crystal & space group & system & theory & result & observed \\
\hline
ZnMoO4 & P2/c & +3% uniaxial strain along [001] & DFT (r2SCAN) & lowest optical phonon at the zone centre (negative if imaginary) 82.10 cm⁻¹ & - \\
Cs4Na2Li2Te3Se & Fmm2 & - & PET-OMat-S (machine-learned potential) & formation energy -1.06 eV/atom & - \\
Li2Ga2Se3Te & C2 & biaxially strained by +2% in the (010) plane, cell otherwise fixed & DFT-PBEsol & calculated smallest direct gap 1.848 eV & - \\
BaHN & Pnma & - & DFT (r2SCAN) & volume 17.8 Å³/atom & - \\
GaAl3N2As2 & P3m1 & - & hybrid DFT (HSE06) & volume 16.2 Å³/atom & - \\
Sr6SSe3Te2 & C2/m & using the Ba6SSe3Te2 cell parameters & DFT (r2SCAN) & mean distance to the nearest neighbour 3.243 Å; mean distance from the Sr site to its 6 nearest neighbours 3.379 Å & - \\
LiIrS2 & P-3m1 & - & mBEEF & hole mass (harmonic mean over directions) 0.745 m_e & - \\
K4OBrI & I4mm & - & DFT-PBEsol & volume 32.5 Å³/atom & - \\
ErFe2Si2 & I4/mmm & (001) in-plane biaxial strain of -1% & MS-B86bl & spin polarisation near the Fermi level -73.40 %; largest spin moment on one atom 2.794 μB & - \\
In4BPSb4 & R3m & - & hybrid DFT (HSE06) & volume 30.4 Å³/atom & - \\
RbBr3 & P-1 & - & hybrid DFT (HSE06) & formation energy -1.03 eV/atom & RbBr3 (Pnma): formation enthalpy = -100 kcal/mol (298 K) \\
HfV2PtS8 & C2/m & - & DFT (r2SCAN) & volume 19.9 Å³/atom & - \\